First-principles data

Calculations on Y2ScAlN4 (R3m, rhombohedral) with PBEsol yield a theoretical band gap Eg of 0.1 eV.
Calculations on LiMnO2 (lithium manganese(III) oxide) (P-1, triclinic) (-3% biaxial strain in the (001) plane) with HSE06 yield a theoretical band gap Eg of 3.6 eV.